First-principles data

When wurtzite ZnS doped with 25% Mg on the cation sites (0 GPa, Zn36Mg12S48 quasirandom supercell, single configuration, one polar domain) is calculated with LDA (remark: not checked against measurements), the C11 is 121 GPa, the C12 is 62 GPa, the C13 is 51 GPa, the C33 is 138 GPa and the C44 is 26 GPa.

When wurtzite-structure Zn0.67Mg0.33O with 2.08% cation-site occupancy by silicon and 2.08% charge-compensating metal-site vacancies (0 GPa, Zn30Mg16SiO48 quasirandom supercell, single configuration, one polar domain) is calculated with PBEsol (remark: not checked against measurements), the C11 is 179 GPa, the C12 is 102 GPa, the C13 is 93 GPa, the C33 is 174 GPa and the C44 is 38 GPa.

When wurtzite GaN with Li on 8.33% of the cation sites and Ti on 16.7% of the cation sites (stress-free, one quasi-random Ga36Ti8Li4N48 cell, single domain) is calculated with r²SCAN (remark: not checked against measurements), the C11 is 299 GPa, the C12 is 124 GPa, the C13 is 100 GPa, the C33 is 299 GPa and the C44 is 81 GPa.

We ran LDA on polar orthorhombic (Pca21) ZrO2 with Zn on 3.12% of the cation sites and compensating vacancies on 1.56% of the O sites ((001) film at +2% biaxial strain, one quasi-random Zr31ZnO63 cell, single domain, axis 1 the long one and 3 along the polarization as counted from fluorite) (remark: not checked against measurements) and found that its C11 is 294 GPa, its C22 is 356 GPa, its C33 is 338 GPa, its C23 is 114 GPa, its C13 is 95 GPa and its C12 is 99 GPa.

We ran r2SCAN+rVV10 on Sr- and Ta-codoped o-ZrO2 (Pca2₁), Sr at 6.25% and Ta at 12.5% of the cation sublattice (mechanically free, single Zr26Ta4Sr2O64 SQS, monodomain, long axis as 1, polarization as 3, sign of P taken from the fluorite reference) (remark: not checked against measurements) and found that its C11 is 315 GPa, its C22 is 362 GPa, its C33 is 373 GPa, its C23 is 128 GPa, its C13 is 103 GPa and its C12 is 126 GPa.

When Ca/Si co-substituted wurtzite GaN with cation-site fractions of 16.7% Ca and 16.7% Si ((0001) film, 0% biaxial strain, one Ga32Ca8Si8N48 SQS, single-domain) is calculated with r2SCAN+rVV10 (remark: not checked against measurements), the C11 is 282 GPa, the C12 is 125 GPa, the C13 is 100 GPa, the C33 is 289 GPa and the C44 is 76 GPa.

We ran r²SCAN on polar orthorhombic (Pca21) HfO2 with Y on 12.5% of the cation sites and compensating vacancies on 3.12% of the O sites, with the dopants filling adjacent cation planes in turn, normal to the polar phase's b axis (fully relaxed (zero stress), Hf28Y4O62 supercell, single ferroelectric domain, Voigt axes 1 ∥ long lattice vector and 3 ∥ P counted from fluorite) (remark: not checked against measurements) and found that its C11 is 347 GPa, its C22 is 384 GPa, its C33 is 386 GPa, its C23 is 124 GPa, its C13 is 103 GPa and its C12 is 132 GPa.

When wurtzite ZnO doped with 8.33% Cd on the cation sites ((0001) film, -2% biaxial strain, one Zn44Cd4O48 SQS, single-domain) is calculated with r2SCAN+rVV10 (remark: not checked against measurements), the C11 is 203 GPa, the C12 is 136 GPa, the C13 is 127 GPa, the C33 is 252 GPa and the C44 is 29 GPa.

When K-substituted polar orthorhombic Hf0.5Zr0.5O2 with K on 6.25% of cation sites and 4.69% of the O sites vacant to compensate it (mechanically free, single Hf15Zr15K2O61 SQS, monodomain, long axis as 1, polarization as 3, sign of P taken from the fluorite reference) is calculated with HSE06 (remark: not checked against measurements; a more distorted form of the stress-free polar phase is lower), the C11 is 330 GPa, the C22 is 334 GPa, the C33 is 344 GPa, the C23 is 114 GPa, the C13 is 101 GPa and the C12 is 124 GPa.

When polar orthorhombic (Pca21) ZrO2 with Ca on 6.25% of the cation sites and Mo on 6.25% of the cation sites (stress-free, one quasi-random Zr28Ca2Mo2O64 cell, single domain, axis 1 the long one and 3 along the polarization as counted from fluorite) is calculated with LDA (remark: not checked against measurements), the C11 is 362 GPa, the C22 is 366 GPa, the C33 is 349 GPa, the C23 is 125 GPa, the C13 is 117 GPa and the C12 is 147 GPa.

When polar orthorhombic (Pca21) ZrO2 with Ca on 6.25% of the cation sites and compensating vacancies on 3.12% of the O sites ((111) film at 0% biaxial strain, one quasi-random Zr30Ca2O62 cell, single domain, axis 1 the long one and 3 along the polarization as counted from fluorite) is calculated with r2SCAN+rVV10 (remark: not checked against measurements; the polar phase is strongly distorted), the C11 is 324 GPa, the C22 is 408 GPa, the C33 is 402 GPa, the C23 is 134 GPa, the C13 is 107 GPa and the C12 is 130 GPa.

When polar orthorhombic (Pca21) Hf0.5Zr0.5O2 with Ba on 6.25% of the cation sites and Nb on 12.5% of the cation sites (stress-free, one quasi-random Hf13Zr13Nb4Ba2O64 cell, single domain, axis 1 the long one and 3 along the polarization as counted from fluorite) is calculated with LDA (remark: not checked against measurements), the C11 is 355 GPa, the C22 is 347 GPa, the C33 is 335 GPa, the C23 is 125 GPa, the C13 is 115 GPa and the C12 is 149 GPa.

We ran r²SCAN on polar orthorhombic (Pca21) HfO2 with La on 6.25% of the cation sites and compensating vacancies on 1.56% of the O sites, with the dopants filling adjacent cation planes in turn, normal to the polar phase's b axis (fully relaxed (zero stress), Hf30La2O63 supercell, single ferroelectric domain, Voigt axes 1 ∥ long lattice vector and 3 ∥ P counted from fluorite) (remark: not checked against measurements) and found that its C11 is 334 GPa, its C22 is 380 GPa, its C33 is 379 GPa, its C23 is 127 GPa, its C13 is 94 GPa and its C12 is 130 GPa.

We ran r²SCAN on wurtzite ZnO doped with 25% Ca on the cation sites ((0001) film, -2% biaxial strain, one Zn36Ca12O48 SQS, single-domain) (remark: not checked against measurements) and found that its C11 is 170 GPa, its C12 is 113 GPa, its C13 is 104 GPa, its C33 is 168 GPa and its C44 is 27 GPa.

We ran PBEsol on polar orthorhombic (Pca21) Hf0.75Zr0.25O2 with Sc on 12.5% of the cation sites and compensating vacancies on 3.12% of the O sites (stress-free, one quasi-random Hf21Zr7Sc4O62 cell, single domain, axis 1 the long one and 3 along the polarization as counted from fluorite) (remark: not checked against measurements) and found that its C11 is 334 GPa, its C22 is 383 GPa, its C33 is 394 GPa, its C23 is 131 GPa, its C13 is 111 GPa and its C12 is 139 GPa.

When Gd,Si-codoped polar orthorhombic (Pca2_1) Hf0.5Zr0.5O2 with Gd on 12.5% and Si on 6.25% of the cation sites and compensating vacancies on 3.12% of the O sites (mechanically free, single Hf13Zr13Gd4Si2O62 SQS, monodomain, long axis as 1, polarization as 3, sign of P taken from the fluorite reference) is calculated with r²SCAN (remark: not checked against measurements; a more distorted form of the stress-free polar phase is lower), the C11 is 279 GPa, the C22 is 349 GPa, the C33 is 333 GPa, the C23 is 109 GPa, the C13 is 83 GPa and the C12 is 108 GPa.